DFT results

DFT-r2SCAN gives the recoil ejection of ZrF from the surface of m-ZrO2(-111) surface, modified from bare by replacing O with 2 F (0.8 nm⁻²) (kick along the outward surface normal applied to ZrF as a unit, bridging ligands included, 5 Zr-O, 1 Zr-F and 1 F-Zr surface bonds, Zr 1.15 Å beneath the topmost atom, 1.33 nm² supercell, T = 0 K) a mean Zr-O bond length between it and the substrate before the kick of 2.13 angstrom, a Zr–F bond length to the surface before the recoil of 2.78 angstrom, a F–Zr bond length to the surface before the recoil of 2.16 angstrom, a d(Zr-F) within the group, prior to the kick of 2.17 angstrom, a group Bader charge q_Bader before recoil of 1.91 e and an initial Bader charge of the Zr recoil atom of 2.69 e.